Computed values

trigonal TlBaAs in P3m1, #156 was studied in r²SCAN+D4, where its conduction-band effective mass equals 0.33 mₑ.
cubic TlKCl2 in Fm-3m, #225 was studied in DFT (r2SCAN), where its conduction-band effective mass equals 0.49 mₑ.
trigonal CdBeSSe in P3m1, #156 was studied in DFT (LDA), where its conduction-band effective mass equals 0.14 mₑ.
Within r²SCAN+rVV10, a 2D sheet of monoclinic MnMg2Cl6 in C2/m, #12 (thickness 1 layer) is found to have a conduction-band effective mass of 1.57 mₑ.
Within HSE06+D3, a 2D sheet of monoclinic Mg2BrI3 in Pm, #6 (layer count 3) (remark: doubtful) is found to have a conduction-band effective mass of 0.40 mₑ.
triclinic NbSe2Cl2 in P-1, #2 was studied in rev-vdW-DF2 (remark: doubtful), where its conduction-band effective mass equals 1.14 mₑ.
Within rVV10, PtSn2Nb2S10 in Cm (remark: doubtful: the gap is so narrow that the bands may be inverted) is found to have a conduction-band effective mass of 0.63 mₑ.
Li2Ga2Se3S in C2 was studied in DFT (r2SCAN), where its conduction-band effective mass equals 0.30 mₑ.
Cd6Te4SSe in Cm was studied in DFT (r2SCAN), where its conduction-band effective mass equals 0.10 mₑ.
Within r²SCAN+rVV10, ScBi3Se4TeS in Cm is found to have a conduction-band effective mass of 0.29 mₑ.
Within r²SCAN+rVV10, monoclinic Mo2Te3S in Cm, #8 is found to have a conduction-band effective mass of 0.80 mₑ.
Within hybrid DFT (HSE06), cubic Sr8N4O in F-43m, #216 is found to have a conduction-band effective mass of 0.78 mₑ.
Within DFT (LDA), MgPbSSe in P-6m2 is found to have a conduction-band effective mass of 0.65 mₑ.
Within DFT-PBEsol, trigonal TaSr5Sb3O15 in P3m1, #156 is found to have a conduction-band effective mass of 0.40 mₑ.
trigonal Mg6Ba6As5PH6 in P31m, #157 was studied in DFT-PBEsol, where its conduction-band effective mass equals 0.29 mₑ.
A 2D sheet of In2Si2TeS5 was studied in HSEsol (remark: doubtful), where its conduction-band effective mass equals 0.56 mₑ.
Within HISS, tetragonal AlMg2NaS4 in I-42m, #121 is found to have a conduction-band effective mass of 0.29 mₑ.
NaNbRhIn in F-43m was studied in DFT (LDA) (remark: doubtful), where its conduction-band effective mass equals 0.16 mₑ.
Within DFT (r2SCAN), Sr4Si3GeF4 in Pm is found to have a conduction-band effective mass of 0.29 mₑ.
A 2D sheet of orthorhombic SnTeS4 in Pmn21, #31 (thickness 1 layer) was studied in HSE06+D3(BJ), where its conduction-band effective mass equals 0.42 mₑ.
A 2D sheet of monoclinic BiTe2 in C2/m, #12 (layer count 3) was studied in rVV10 (remark: doubtful), where its conduction-band effective mass equals 0.41 mₑ.
monoclinic Sn3S5Se in Cm, #8 was studied in HSE06+D3 (remark: doubtful), where its conduction-band effective mass equals 0.43 mₑ.
Within HSE06+D3, a sheet of AgGaP2S6 in C2 (1 layer) is found to have a conduction-band effective mass of 0.47 mₑ.
orthorhombic HgP2 in Pna21, #33 was studied in r²SCAN+D3(BJ)+SOC (remark: doubtful), where its conduction-band effective mass equals 0.61 mₑ.
tetragonal Ga4PAs2Sb in I-4, #82 was studied in hybrid DFT (HSE06), where its conduction-band effective mass equals 0.08 mₑ.
Within rMS-RPBEl, cubic V2RbCsN4 in F-43m, #216 is found to have a conduction-band effective mass of 0.25 mₑ.
Within DFT (LDA), ScBi2SbTe6 in Pm (remark: doubtful) is found to have a conduction-band effective mass of 0.27 mₑ.
monoclinic PbGe3STe3 in Cm, #8 was studied in DFT-PBEsol (remark: doubtful), where its conduction-band effective mass equals 0.28 mₑ.
Within mBEEF, trigonal Zr6N6TeS2 in P-31m, #162 is found to have a conduction-band effective mass of 0.43 mₑ.
monoclinic Al2GaTe3 in C2/m, #12 was studied in PBEsol+D3(BJ) (remark: doubtful), where its conduction-band effective mass equals 0.30 mₑ.
orthorhombic AgRbH2Br4 in I222, #23 was studied in hybrid DFT (HSE06), where its conduction-band effective mass equals 0.38 mₑ.
Within LMBJ, tetragonal SnSrBaGeN4 in I-4, #82 is found to have a conduction-band effective mass of 0.37 mₑ.